Calculated properties

Within PW91, ordered Cd<sub>0.5</sub>Zn<sub>0.5</sub>Se in #156 (under 6 GPa) is found to have an atomic volume of 24.4 Å³ per atom.
Within DFT (LDA), Li<sub>2</sub>NbBiO<sub>6</sub> in #146 is found to have a lattice parameter along the a axis of 5.294 Å, a cell length c of 13.97 Å, a theoretical density of 6.051 g/cm3, an average nearest-neighbor distance of 1.999 Å, a distance from lithium to the closest atom in its first coordination shell of 2.077 Å and a d<sub>max</sub> from Li to its first coordination shell of 2.265 Å.
CuPt-ordered CuGaS<sub>2</sub> was studied in DFT-PBE (remark: doubtful), where its E − E(I-42d) equals 175.2 meV/atom.
BaCaZr<sub>2</sub>O<sub>6</sub> in #123 (with the lattice vectors of BaSrZr<sub>2</sub>O<sub>6</sub>) was studied in PBE0@PBE, where its calculated smallest direct gap equals 6.139 eV.